DFT results

Calculations on Rb3TlBe2F8 (P-3m1) with r²SCAN0 yield an electronic permittivity of 2.06, a lowest optical vibration at Γ of -62 cm⁻¹ and a highest vibration at Γ, with the longitudinal shift of 946 cm⁻¹.
Calculations on Pr2NBr2F (Ibam) with HSE06 (remark: 4f levels left out) yield a calculated band gap of 3.50 eV.
Calculations on BeGeP2 (I-42d) with an optimally tuned hybrid (PBE-based, with a spin-orbit correction) yield a calculated excess of the least direct gap over the band gap, by the optimally tuned hybrid of 0.33 eV.
With r2SCAN, we obtain for In2CS (I-42d) a volume of 20.7 Å³/atom.
With r²SCAN+rVV10, we obtain for InSnSb (Imm2) an energy of formation of 0.00 eV/atom.
With r2SCAN, we obtain for Y5BS4 (C2/m) a density of 4.61 g/cm³, an energy above competing phases of 14 meV/atom, a cohesive energy of 5.83 eV/atom and a states at Fermi level of 0.27 per eV per atom.
Calculations on RbLaFe4As4 (P4/mmm) with r²SCAN+DMFT at 600 K with no U on the anions and a fixed double counting, paramagnetic, from the conductivity under 0.5 eV yield a plasma energy of the conductivity under 0.5 eV by DMFT of 2.76 eV.
Calculations on K2Ta15O32 (P-1) with r2SCAN yield a density of 8.73 g/cm³, an energy above competing phases of -5 meV/atom and a cohesive energy of 7.25 eV/atom.
With Boltzmann equation in the hybrid HSE06, we obtain for Al4SiO8 (C2/m) a share of the lattice thermal conductivity that is tunnelling between modes at 300 K by the Boltzmann equation in HSE06 of 1.94 %, a ratio of the best direction's lattice thermal conductivity to the worst's at 300 K by the Boltzmann equation in HSE06 of 2.48, a lattice thermal conductivity in HSE06 at 300 K in the worst direction of 17.2 W/(m K), a mean width of the phonons, as a share of their frequency, at 300 K by the Boltzmann equation in HSE06 of 1.00 % and a mean lattice thermal conductivity at 300 K by the Boltzmann equation in HSE06 of 28.22 W/(m K).
With Boltzmann equation in r²SCAN, we obtain for CaGd2Te4 (I-42d) (temperature: 300) (remark: without scattering by spins) a mean lattice thermal conductivity at 300 K by the Boltzmann equation in r2SCAN of 0.47 W/(m K), a lattice thermal conductivity in its worst direction at 300 K by the Boltzmann equation in r2SCAN of 0.45 W/(m K) and a ratio of the best direction's lattice thermal conductivity to the worst's at 300 K by the Boltzmann equation in r2SCAN of 1.08.
Calculations on Zn3In2Te6 (C2) with r2SCAN yield a density of 5.57 g/cm³, an energy above competing phases of 9 meV/atom and a cohesive energy of 2.59 eV/atom.
Calculations on thallous selenide (P-3m1) with HSEsol yield a volume of 31.3 Å³/atom.
With phonons at Γ and the response to a field (r²SCAN), we obtain for orthorhombic MgSiN2 (Pna21) (temperature: 900, bands: hse06, carriers: holes, doping: 19) a static permittivity, as AMSET was given it of 8.3 and a polar phonon's effective energy of 102 meV.
With HSE06, we obtain for LaAgOTe (P4/nmm) a calculated band gap of 2.39 eV.
Calculations on Y4Ir3Ge (Amm2) with r2SCAN yield a density of 9.47 g/cm³, an energy above competing phases of 37 meV/atom, a cohesive energy of 6.10 eV/atom and a states at Fermi level of 0.67 per eV per atom.
With r2SCAN, we obtain for CdSnGeAsP(2 0 3) (P1) a surface energy of 0.65 J/m2.
Calculations on TaCo3Ga2(0001) (P-3m1) with PBEsol yield a surface energy of 1.81 J/m2.
Calculations on YNi2Ge3 (I4/mmm) with r2SCAN yield an energy of formation of -0.59 eV/atom.
With r2SCAN, we obtain for NaAuGe3 (I4mm) a net moment of 0.00 μB/atom.
Calculations on CdI2-type tin(IV) selenide with HSE06+D3 yield a calculated least direct gap of 1.84 eV, a density of 6.21 g/cm³ and an energy above competing phases of -63 meV/atom. Experiment gives it a smallest direct gap of 1.62 eV (CdI2 type (C6), direct transition, optical absorption) and a density of 6.01 g/cm³ (trigonal).
With an optimally tuned hybrid with spin-orbit coupling, we obtain for CuScSe2 (C2/m) a calculated band gap of 1.71 eV.
With r2SCAN, we obtain for SnTa3S6 (P63/mcm) a shear modulus of 47 GPa and a Young's modulus of 115 GPa.
With r2SCAN, we obtain for NaPd3Si2 (Imm2) a phonon-limited resistivity at 300 K of 28.1 μΩ cm.
With HSE06, we obtain for SrGa2As2 (P2/m) a calculated band gap of 0.83 eV.